DFT results

## polar orthorhombic (Pca21) HfO₂ with B on 6.25% of the cation sites and compensating vacancies on 1.56% of the O sites, stress-free, one SQS (Hf₃₀B₂O₆₃), homogeneous switching, polar layers become spacers and spacers become polar
GGA-PBEsol results
remark: the same calculation in r2SCAN+rVV10 missed its lab check; another path to the same state is lower; real films switch at far lower fields
intrinsic coercive field for forward switching, from the steepest slope of the energy path: 11.0 MV/cm
backward-switching intrinsic Ec, from the steepest gradient of the energy–polarization path: 3.0 MV/cm

## clean (110) facet of Mo, bis(tert-butylimido)bis(dimethylamido)molybdenum adsorbed on a full inhibitor layer of butanal (bound by butanal → C4H7O* + ½ H2; 5.9 per nm²), cell footprint 1.54 nm²
r²SCAN+rVV10 results
remark: not checked against measurements
molecular E_ads, negative for exothermic adsorption: -0.70 eV

## CF₂ adsorbed at the bare (-111) face of monoclinic ZrO₂, adsorbed as the whole molecule, 0.75 per square nanometre
r²SCAN+rVV10 results
remark: partly dissociated, with a bond stretched by over 18%; at best metastable, as a reacted form is lower in r2SCAN+rVV10; a bond of the surface opens
net QTAIM charge of the adsorbate: -0.09 e
change in vacuum level on adsorption: 0.34 eV

## In₂CuCa (Cmcm), geometry optimized at the r²SCAN level, axis convention a < c < b
GGA-PBEsol results
average Fermi velocity: 7.85 ×10⁵ m/s

## a-InGaZnO₄, In atom (bonded to 5 O; 3.79 Å from the defect) at an O vacancy holding two H (charge +2; as one H on metal and a hydroxyl; the missing O was bonded to 2 In and 1 Zn; nearest metals In at 2.0 Å, In at 2.3 Å, Zn at 2.7 Å, Ga at 3.4 Å and Ga at 3.6 Å)
r²SCAN results
remark: such values missed their lab check, which had only other elements; a learned potential made the glass; the structure isn't a minimum in HSE06
quadrupole coupling constant C_Q of ¹¹⁵In: 214 MHz
ηQ: 0.59

## Pt(cyclo[CH2CH2CHCHCH2CHCHCH])(CH3)2 adsorbed on Si-terminated PtSi(011) (axes b < a < c)
r²SCAN+rVV10//rev-vdW-DF2 results
remark: the same calculation in rev-vdW-DF2 missed its lab check
ΔEf (vs. Pt(s), CH₄(g), H₂(g)): 8.84 eV

## reaction Ru(tmm)(CO)3* + O* → Ru(CH2C(CH)CH2)(CO)3* + OH* on Ru(0001), tmm: trimethylenemethane
harmonic transition-state theory on RPBE//rev-vdW-DF2 results
log10 of the forward rate constant in s⁻¹ at 200 °C, per site at unit coverages: -3.6
log10 of the forward rate constant in s⁻¹ at 300 °C, per site at unit coverages: -0.8
log10 of the forward rate constant in s⁻¹ at 400 °C, per site at unit coverages: 1.3

## clean C54-TiSi₂(001), bis(2,4-dimethylpentadienyl)ruthenium adsorbed, cell footprint 1.57 nm²
transition-state theory on optB88-vdW//r²SCAN+rVV10 results
remark: not checked against measurements; crowded by its periodic images; includes a rearrangement of the surface; the adsorbed molecule has a nearly broken bond; the slab has a lower form
Arrhenius activation energy of molecular desorption at 250 °C: 3.59 eV
150 °C rate constant for desorption as the intact molecule, as log10(k/s⁻¹): -24.3
250 °C rate constant for desorption as the intact molecule, as log10(k/s⁻¹): -16.1
350 °C rate constant for desorption as the intact molecule, as log10(k/s⁻¹): -10.5
450 °C rate constant for desorption as the intact molecule, as log10(k/s⁻¹): -6.6

## dissociation of BOC(CF₃)(CHC(CF₃)(O))* into hfac* and B* on Rh(111), hfac: hexafluoroacetylacetonate
harmonic transition-state theory on r²SCAN+rVV10//rev-vdW-DF2 results
remark: the same calculation in rev-vdW-DF2 missed its lab check on barriers; the slab's lower magnetic state isn't used
log10 kf(200 °C) in s⁻¹: -3.0
log10 kf(300 °C) in s⁻¹: -0.3
log10 kf(400 °C) in s⁻¹: 1.7
common logarithm of the rate constant of the back reaction in s⁻¹ per site, at 300 °C and unit coverages: 6.3

## NiAl (nickel monoaluminide) (Pm-3m), Ta-on-Ni substitution
r²SCAN results
remark: not checked against measurements
E_f − E_f,min for Ta sites, Ni-rich limit bounded by zero native defect formation energy: 2.78 eV
E_f − E_f,min for Ta sites, Al-rich limit bounded by zero native defect formation energy: 0.73 eV
E_f − E_f,min for Ta sites at mid-range chemical potentials: 1.76 eV

## the gas-phase dissociative ionization e⁻ + Ru(allyl)Br(CO)3 → Ru(allyl)(CO)3⁺ + Br + 2 e⁻
r²SCAN-D4//ωB97X-D3(BJ) results
remark: not checked against measurements
thermochemical threshold Eth(0 K): 9.86 eV

## diamond cubic Si (Fd-3m), interstitial C next to interstitial H, charge 0, spin 1/2, about C1 symmetry, nucleus: Si with 4 Si at 2.33 to 2.36 Å, 3.69 Å from the atom with the most spin
r²SCAN on HSE06 geometries results
∫(ρ↑ − ρ↓) dV over the atom's Voronoi cell: 0.029 electrons

## fluorinated monoclinic HfO2(-111), with 18.3 F per nm², ligand transfer F* + AlH(CH3)2 → H* + AlF(CH3)2, which hands H to a top Hf atom (originally bonded to 5 F and 3 O), 1.31 nm² cell
RPBE//r²SCAN+rVV10 results
remark: not checked against measurements; other bonds change too; the starting site has a lower form; the surface is metastable, as it has a lower form
net reaction energy including product desorption, relative to the separated reactants: -0.41 eV
final-state energy before desorption, relative to the separated reactants: -1.37 eV
energy of the desorbed gaseous product relative to its adsorbed state: 0.96 eV

## transfer of one chlorine atom from adsorbed Mo(OH)Cl₂ to the Mo/N-terminated β-Mo₂N(001) surface to leave adsorbed Mo(OH)Cl
RPBE//rev-vdW-DF2 results
reaction barrier measured from the adsorbed reactant: 0.03 eV

## AlCl₂/Co(0001)
rev-vdW-DF2 results
remark: some starts fell apart, so it may be short-lived
nearest surface Co distance from adsorbate Al: 2.42 Å
nearest surface Co distance from adsorbate Cl: 2.45 Å
maximum Al–Cl bond distance in the adsorbate: 2.25 Å

## GaAs (F-43m) with Si on 1.56% of the As sites (3.4×10²⁰ cm⁻³), periodic array of neutral dopants, at the undoped r2SCAN lattice
r²SCAN results
average linear lattice expansion if the cell were free to relax: -0.017 %
relative change in lattice parameter per unit dopant concentration: -0.51 Å^3